Calculated properties

When an O vacancy (charge +2; 3.9 Å into the amorphous SiO2 from the interface at the Si face (0001) of 4H-SiC; nearest its centre are O at 2.3 Å, Si at 2.3 Å and Si at 2.5 Å) in a stack of nitrided SiO2 on the (0001) and (000-1) faces of 4H-SiC is calculated with PBEsol on HSE06 geometries (remark: atoms' shifts narrowly missed their lab check; one small model of the interface), the defect-induced initial-state O 1s CLS of a single atom at 3.0 Å from the centre of the defect is 2.13 eV, the defect-induced initial-state O 1s CLS of a single atom at 3.1 Å from the centre of the defect is 1.19 eV, the defect-induced initial-state N 1s CLS of a single atom at 3.2 Å from the centre of the defect is 1.19 eV, the defect-induced initial-state O 1s CLS of a single atom at 3.3 Å from the centre of the defect is 0.72 eV, the defect-induced initial-state Si 2p CLS of a single atom at 3.5 Å from the centre of the defect is 1.39 eV and the defect-induced initial-state Si 2p CLS of a single atom at 3.7 Å from the centre of the defect is 1.12 eV.

When a Si dangling bond (backed by one Ge, one O and one Si) (charge -1; at the Si0.5Ge0.5/SiO2 interface at the channel's lower face; nearest its centre are Si at 0.0 Å, O at 1.7 Å and Si at 2.4 Å) in a stack of HfO2/SiO2 dielectric stack on the (001) surface of Si0.5Ge0.5 constrained in plane to the Si lattice constant is calculated with PBEsol on HSE06 geometries (remark: atoms' shifts narrowly missed their lab check; one small model of the interface; the alloy is an ordered stand-in), the defect-induced initial-state O 1s CLS of a single atom at 4.2 Å from the centre of the defect is -0.15 eV, the defect-induced initial-state Ge 2p CLS of a single atom at 4.3 Å from the centre of the defect is -0.27 eV and the mean initial-state O 1s core-level shift (CLS) in binding energy due to the defect for 2 atoms at 4.3 Å from its centre is -0.23 eV.

We ran PBEsol on HSE06 geometries on an O vacancy (charge 0; 0.1 Å into the amorphous Hf0.5Zr0.5O2 from the SiO2/Hf0.5Zr0.5O2 interface nearest the channel's lower face; nearest its centre are Si at 1.3 Å, Zr at 2.0 Å and O at 2.4 Å) in a stack of Hf0.5Zr0.5O2/SiO2 gate stack on Si(001) (remark: atoms' shifts narrowly missed their lab check; one small model of the interface) and found that its defect-induced initial-state O 1s CLS of a single atom at 2.8 Å from the centre of the defect is 0.13 eV, its defect-induced initial-state O 1s CLS of a single atom at 2.9 Å from the centre of the defect is 0.01 eV, its defect-induced initial-state O 1s CLS of a single atom at 3.0 Å from the centre of the defect is 0.08 eV, its defect-induced initial-state O 1s CLS of a single atom at 3.2 Å from the centre of the defect is 0.05 eV, its defect-induced initial-state Si 2p CLS of a single atom at 3.3 Å from the centre of the defect is -0.02 eV and its defect-induced initial-state O 1s CLS of a single atom at 3.4 Å from the centre of the defect is 0.20 eV.

When an O vacancy with 2 N in place of 2 O beside it (charge +5; spin moment 1 μB; 1.4 Å into the amorphous InGaZnO4 from the interface; nearest its centre are O at 1.6 Å, O at 2.1 Å and N at 2.1 Å) in a stack of a-SiO2 on a-InGaZnO4 is calculated with PBEsol on HSE06 geometries (remark: atoms' shifts narrowly missed their lab check; one small model of the interface; includes a wider rearrangement of the stack; an unsure alignment; atoms move off their sites; the defect has rebonded away from its first site), the defect-induced initial-state O 1s CLS of a single atom at 1.6 Å from the centre of the defect is 3.14 eV, the defect-induced initial-state O 1s CLS of a single atom at 2.1 Å from the centre of the defect is 2.90 eV, the defect-induced initial-state Zn 2p CLS of a single atom at 2.5 Å from the centre of the defect is 0.34 eV, the defect-induced initial-state Ga 2p CLS of a single atom at 2.8 Å from the centre of the defect is 1.42 eV, the defect-induced initial-state Zn 2p CLS of a single atom at 2.8 Å from the centre of the defect is 0.42 eV and the defect-induced initial-state In 3d CLS of a single atom at 2.9 Å from the centre of the defect is 1.43 eV.

When an O vacancy (4.5 Å into the monoclinic HfO2(001) from the electrode's outer plane; nearest its centre are Hf at 2.0 Å, Hf at 2.1 Å and Hf at 2.1 Å) in a stack of m-HfO2(001) with TiN(111) top and bottom electrodes is calculated with PBEsol on r²SCAN geometries (remark: atoms' shifts narrowly missed their lab check; one small model of the interface), the defect-induced initial-state O 1s CLS of a single atom at 2.9 Å from the centre of the defect is 0.07 eV, the mean initial-state O 1s core-level shift (CLS) in binding energy due to the defect for 2 atoms at 3.0 Å from its centre is 0.03 eV, the change in O 1s binding energy on introducing the defect (initial-state model, single atom, lower in value of 2 kinds of site 3.1 Å from the defect centre) is -0.01 eV, the defect-induced ΔEB(O 1s) (initial state, one atom 3.1 Å from the defect center, higher of 2 distinct values there) is 0.09 eV, the defect-induced initial-state Hf 4f CLS of a single atom at 3.2 Å from the centre of the defect is 0.07 eV and the mean initial-state O 1s core-level shift (CLS) in binding energy due to the defect for 2 atoms at 3.4 Å from its centre is -0.01 eV.

We ran PBEsol on HSE06 geometries on a Si dangling bond (backed by three O) with P in place of the Si (charge 0; 4.3 Å into the amorphous SiO2 from the interface; nearest its centre are P at 0.0 Å, O at 1.6 Å and O at 1.6 Å) in a stack of SiO2/strained-Si0.75Ge0.25(110) (in-plane lattice constant of Si) (remark: atoms' shifts narrowly missed their lab check; one small model of the interface) and found that its change in O 1s binding energy on introducing the defect (initial-state model, single atom, lower in value of 2 kinds of site 3.8 Å from the defect centre) is 0.02 eV, its defect-induced ΔEB(O 1s) (initial state, one atom 3.8 Å from the defect center, higher of 2 distinct values there) is 0.14 eV, its defect-induced initial-state O 1s CLS of a single atom at 4.0 Å from the centre of the defect is 0.00 eV and its mean initial-state O 1s core-level shift (CLS) in binding energy due to the defect for 3 atoms at 4.1 Å from its centre is -0.02 eV.

We ran PBEsol on HSE06 geometries on an O vacancy (charge +2; 0.5 Å into the amorphous SiO2 from the SiO2/HfO2 interface nearest the channel's upper face; nearest its centre are O at 1.5 Å, Si at 1.9 Å and O at 1.9 Å) in a stack of HfO2/SiO2 gate stack on Si(001) (remark: atoms' shifts narrowly missed their lab check; one small model of the interface; includes a wider rearrangement of the stack; the defect has rebonded away from its first site) and found that its defect-induced initial-state O 1s CLS of a single atom at 3.3 Å from the centre of the defect is 0.33 eV, its defect-induced initial-state Si 2p CLS of a single atom at 3.4 Å from the centre of the defect is 0.65 eV, its change in O 1s binding energy on introducing the defect (initial-state model, single atom, lower in value of 2 kinds of site 3.6 Å from the defect centre) is 0.37 eV, its defect-induced ΔEB(O 1s) (initial state, one atom 3.6 Å from the defect center, higher of 2 distinct values there) is 0.57 eV and its defect-induced initial-state Si 2p CLS of a single atom at 3.6 Å from the centre of the defect is 0.18 eV.

We ran PBEsol on HSE06 geometries on an O vacancy with added S (charge +2; 5.6 Å into the amorphous Al2O3 from the interface; nearest its centre are S at 0.0 Å, O at 1.6 Å and Al at 2.3 Å) in a stack of amorphous Al2O3 on amorphous InGaZnO4 (remark: atoms' shifts narrowly missed their lab check; one small model of the interface; includes a wider rearrangement of the stack) and found that its defect-induced initial-state O 1s CLS of a single atom at 1.6 Å from the centre of the defect is 2.39 eV, its defect-induced initial-state Al 2p CLS of a single atom at 2.3 Å from the centre of the defect is 0.91 eV, its defect-induced initial-state Al 2p CLS of a single atom at 2.5 Å from the centre of the defect is 0.41 eV, its defect-induced initial-state O 1s CLS of a single atom at 2.7 Å from the centre of the defect is 1.05 eV, its defect-induced initial-state Al 2p CLS of a single atom at 3.0 Å from the centre of the defect is 0.57 eV and its defect-induced initial-state O 1s CLS of a single atom at 3.0 Å from the centre of the defect is 0.43 eV.

We ran PBEsol on HSE06 geometries on an O vacancy (charge +2; 3.4 Å into the monoclinic HfO2 from the interface; nearest its centre are O at 0.3 Å, Hf at 2.0 Å and Hf at 2.1 Å) in a stack of monoclinic HfO2(001)/amorphous SiO2 stack (remark: atoms' shifts narrowly missed their lab check; one small model of the interface; atoms move off their sites; the defect has rebonded away from its first site) and found that its defect-induced ΔEB(O 1s) (initial state, one atom 2.6 Å from the defect center, higher of 2 distinct values there) is 0.50 eV, its defect-induced initial-state O 1s CLS of a single atom at 2.8 Å from the centre of the defect is 0.46 eV, its change in O 1s binding energy on introducing the defect (initial-state model, single atom, lower in value of 2 kinds of site 2.9 Å from the defect centre) is 0.35 eV, its defect-induced initial-state O 1s binding-energy shift averaged over 2 atoms 2.9 Å from the defect center (higher-valued of 2 site types at that distance) is 0.42 eV, its defect-induced initial-state O 1s CLS of a single atom at 3.0 Å from the centre of the defect is 0.93 eV and its change in O 1s binding energy on introducing the defect (initial-state model, single atom, lower in value of 2 kinds of site 3.3 Å from the defect centre) is 0.34 eV.

When an O vacancy (charge +2; 5.3 Å into the amorphous HfO2 from the interface; nearest its centre are O at 0.4 Å, Hf at 2.1 Å and Hf at 2.1 Å) in a stack of Si(001) with an overlayer of HfO2 is calculated with PBEsol on HSE06 geometries (remark: atoms' shifts narrowly missed their lab check; one small model of the interface; includes a wider rearrangement of the stack; atoms move off their sites; the defect has rebonded away from its first site), the defect-induced initial-state O 1s CLS of a single atom at 0.4 Å from the centre of the defect is 0.63 eV, the change in Hf 4f binding energy on introducing the defect (initial-state model, single atom, lower in value of 2 kinds of site 2.1 Å from the defect centre) is 0.34 eV, the defect-induced ΔEB(Hf 4f) (initial state, one atom 2.1 Å from the defect center, higher of 2 distinct values there) is 0.74 eV, the defect-induced initial-state Hf 4f CLS of a single atom at 2.2 Å from the centre of the defect is 0.41 eV, the initial-state ΔBE(O 1s) due to the defect (single atom, 3rd highest ΔBE of 3 site types 2.6 Å from defect center) is 0.42 eV and the defect-induced O 1s XPS binding energy shift in the initial-state approximation for an atom located 2.6 Å from the center of the defect, ranked 2nd of the 3 types there in descending order of value is 0.61 eV.

We ran PBEsol on HSE06 geometries on an O vacancy with added H (charge +1; 0.9 Å into the amorphous Al2O3 from the interface; nearest its centre are H at 0.0 Å, Al at 1.7 Å and Al at 1.8 Å) in a stack of non-crystalline Al2O3 on the (-201) plane of beta-phase Ga2O3 (remark: atoms' shifts narrowly missed their lab check; one small model of the interface; the glass has partly ordered) and found that its defect-induced initial-state O 1s binding-energy shift averaged over 2 atoms 2.7 Å from the defect center (higher-valued of 2 site types at that distance) is 0.52 eV, its defect-induced initial-state O 1s CLS of a single atom at 2.8 Å from the centre of the defect is 0.48 eV, its defect-induced initial-state Al 2p CLS of a single atom at 2.9 Å from the centre of the defect is 0.45 eV, its change in O 1s binding energy on introducing the defect (initial-state model, single atom, lower in value of 2 kinds of site 3.0 Å from the defect centre) is 0.41 eV, its defect-induced ΔEB(O 1s) (initial state, one atom 3.0 Å from the defect center, higher of 2 distinct values there) is 0.47 eV and its defect-induced initial-state O 1s CLS of a single atom at 3.1 Å from the centre of the defect is 0.43 eV.

We ran PBEsol on r²SCAN geometries on an O vacancy (4.2 Å into the monoclinic ZrO2(010) from the electrode's outer plane; nearest its centre are O at 1.6 Å, Zr at 2.2 Å and Zr at 2.3 Å) in a stack of monoclinic ZrO2(010) between TiN(001) electrodes with 5.5 more O per nm² (remark: atoms' shifts narrowly missed their lab check; one small model of the interface) and found that its mean initial-state O 1s core-level shift (CLS) in binding energy due to the defect for 2 atoms at 2.6 Å from its centre is 0.18 eV, its defect-induced initial-state O 1s CLS of a single atom at 2.8 Å from the centre of the defect is -0.05 eV, its defect-induced initial-state O 1s CLS of a single atom at 2.9 Å from the centre of the defect is 0.13 eV, its defect-induced initial-state O 1s CLS of a single atom at 3.4 Å from the centre of the defect is -0.01 eV, its change in Zr 3d binding energy on introducing the defect (initial-state model, single atom, lower in value of 2 kinds of site 3.5 Å from the defect centre) is 0.09 eV and its defect-induced ΔEB(Zr 3d) (initial state, one atom 3.5 Å from the defect center, higher of 2 distinct values there) is 0.19 eV.

When an O vacancy with added 2 H (charge +2; 3.0 Å into the amorphous Al2O3 from the interface; nearest its centre are H at 1.4 Å, O at 1.9 Å and Al at 2.0 Å) in a stack of a-Al2O3 on a-SiO2 is calculated with PBEsol on HSE06 geometries (remark: atoms' shifts narrowly missed their lab check; one small model of the interface), the change in O 1s binding energy on introducing the defect (initial-state model, single atom, lower in value of 2 kinds of site 3.8 Å from the defect centre) is 0.90 eV, the defect-induced ΔEB(O 1s) (initial state, one atom 3.8 Å from the defect center, higher of 2 distinct values there) is 1.16 eV, the defect-induced initial-state O 1s CLS of a single atom at 3.9 Å from the centre of the defect is 1.26 eV, the defect-induced initial-state O 1s CLS of a single atom at 4.4 Å from the centre of the defect is 1.30 eV, the defect-induced initial-state O 1s CLS of a single atom at 4.7 Å from the centre of the defect is 0.99 eV and the defect-induced initial-state Al 2p CLS of a single atom at 5.1 Å from the centre of the defect is 0.92 eV.

When interstitial O (charge 0; 0.5 Å into the amorphous HfO2 from the interface; nearest its centre are O at 0.0 Å, O at 1.5 Å and Hf at 2.1 Å) in a stack of a-HfO2 on a-InGaZnO4 is calculated with PBEsol on HSE06 geometries (remark: atoms' shifts narrowly missed their lab check; one small model of the interface), the defect-induced initial-state O 1s CLS of a single atom at 1.5 Å from the centre of the defect is 2.23 eV, the defect-induced initial-state Hf 4f CLS of a single atom at 2.1 Å from the centre of the defect is -0.11 eV, the defect-induced initial-state Zn 2p CLS of a single atom at 2.2 Å from the centre of the defect is -0.23 eV, the defect-induced initial-state Zn 2p CLS of a single atom at 2.5 Å from the centre of the defect is -0.05 eV, the change in O 1s binding energy on introducing the defect (initial-state model, single atom, lower in value of 2 kinds of site 2.7 Å from the defect centre) is -0.10 eV and the defect-induced ΔEB(O 1s) (initial state, one atom 2.7 Å from the defect center, higher of 2 distinct values there) is -0.04 eV.

We ran PBEsol on HSE06 geometries on an O vacancy with added 2 H (charge +2; 1.4 Å into the amorphous InGaZn4O7 from the interface; nearest its centre are H at 1.2 Å, H at 1.7 Å and O at 2.0 Å) in a stack of amorphous HfO2 on amorphous InGaZn4O7 (remark: atoms' shifts narrowly missed their lab check; one small model of the interface; includes a wider rearrangement of the stack; atoms move off their sites) and found that its defect-induced initial-state O 1s CLS of a single atom at 2.0 Å from the centre of the defect is 0.11 eV, its defect-induced initial-state Zn 2p CLS of a single atom at 2.1 Å from the centre of the defect is 0.22 eV, its defect-induced initial-state Zn 2p CLS of a single atom at 2.6 Å from the centre of the defect is 0.81 eV, its change in O 1s binding energy on introducing the defect (initial-state model, single atom, lower in value of 2 kinds of site 2.6 Å from the defect centre) is 0.17 eV, its defect-induced ΔEB(O 1s) (initial state, one atom 2.6 Å from the defect center, higher of 2 distinct values there) is 1.73 eV and its defect-induced initial-state In 3d CLS of a single atom at 2.9 Å from the centre of the defect is 0.15 eV.

When an O vacancy with added 2 H (charge +4; 2.1 Å into the amorphous In3GaZn2O8 from the interface; nearest its centre are H at 1.5 Å, H at 1.6 Å and O at 1.9 Å) in a stack of a-HfO2 on a-In3GaZn2O8 is calculated with PBEsol on HSE06 geometries (remark: atoms' shifts narrowly missed their lab check; one small model of the interface; includes a wider rearrangement of the stack; the passivant doesn't stay bonded at the defect), the defect-induced initial-state O 1s CLS of a single atom at 2.8 Å from the centre of the defect is 0.80 eV, the defect-induced initial-state Zn 2p CLS of a single atom at 2.9 Å from the centre of the defect is 0.95 eV, the change in O 1s binding energy on introducing the defect (initial-state model, single atom, lower in value of 2 kinds of site 3.0 Å from the defect centre) is 0.51 eV, the defect-induced ΔEB(O 1s) (initial state, one atom 3.0 Å from the defect center, higher of 2 distinct values there) is 0.78 eV, the defect-induced initial-state O 1s CLS of a single atom at 3.1 Å from the centre of the defect is 1.00 eV and the change in Ga 2p binding energy on introducing the defect (initial-state model, single atom, lower in value of 2 kinds of site 3.1 Å from the defect centre) is 0.64 eV.